Q: What does r²SCAN-L give for monoclinic Ta6Hf2SiGe3 in C2, monoclinic (remark: doubtful: it includes the strain energy of another functional's geometry)?
A: The energy of mixing from HfTa3Si2 and HfTa3Ge2 in the Fmm2 structure is 0.522 meV/atom.